First-principles data

Task: estimate the r²SCAN+rVV10 result for a-Ag₁₁Ge₂₀Se₄₇S₂₂ (remark: a learned potential made the glass).
Answer: harmonic heat capacity (500 K) 0.344 J/(g K) and harmonic heat capacity (600 K) 0.347 J/(g K)

Task: estimate the r²SCAN+rVV10 result for a-(SiO₂)₀.₅₄(Al₂O₃)₀.₂₅₅(La₂O₃)₀.₂₀₄ (remark: a learned potential made the glass).
Answer: mean Born charge (Al) 2.73 e, mean Born charge (La) 3.94 e, mean Born charge (O) -1.92 e and mean Born charge (Si) 3.17 e

Q: What does r²SCAN+rVV10 give for a-(HfO₂)₀.₇₃(SiO₂)₀.₂₇ (remark: a learned potential made the glass)?
A: The harmonic heat capacity (500 K) is 0.380 J/(g K) and the harmonic heat capacity (600 K) is 0.396 J/(g K).

Q: What does r²SCAN+rVV10 give for a-(Bi₂O₃)₀.₂₈₂(TeO₂)₀.₇₁₈ (remark: a learned potential made the glass)?
A: The density is 6.92 g/cm³.

Task: estimate the r2SCAN result for a-(SiO₂)₀.₆₅₉(B₂O₃)₀.₁₄₄(ZnO)₀.₁₄₄(P₂O₅)₀.₀₅₄ (remark: a learned potential made the glass).
Answer: static dielectric constant 4.544

Task: estimate the r2SCAN result for a-Ga₁₉Te₈₁ (remark: a learned potential made the glass).
Answer: static dielectric constant 28.718

Task: estimate the a learned potential result for a-Si₀.₇₃Y₀.₂₇O₁.₀₉₃N₀.₅₁₄.
Answer: density 3.388 g/cm³, number density 76.919 atoms/nm³ and mean coordination of the cations 4.661

Task: estimate the r²SCAN+rVV10 result for a-(ZrO₂)₀.₅₆(BaO)₀.₄₄ (remark: a learned potential made the glass).
Answer: electronic dielectric constant 3.86 and static dielectric constant 18.0

Q: What does r²SCAN+rVV10 give for a-(Y₂O₃)₀.₈₆₉(HfO₂)₀.₁₃₁ (remark: a learned potential made the glass; this method failed its lab check; its conductivities tend to be low)?
A: The Allen-Feldman thermal conductivity at 300 K is 0.932 W/(m K) and the thermal diffusivity at 300 K is 0.398 mm²/s.

Task: estimate the r²SCAN+rVV10 result for a-(SiO₂)₀.₈₃(ZrO₂)₀.₁₇ (remark: a learned potential made the glass; this method failed its lab check; its conductivities tend to be low).
Answer: Allen-Feldman thermal conductivity (600 K) 0.989 W/(m K)

Task: estimate the r²SCAN+rVV10 result for a-(Al₂O₃)₀.₄₃₉(ZrO₂)₀.₅₆₁ (remark: a learned potential made the glass).
Answer: electronic dielectric constant 3.64 and static dielectric constant 14.5

Task: estimate the r2SCAN result for amorphous Zr62Ba38 oxide (remark: a learned potential made the glass).
Answer: static dielectric constant 16.898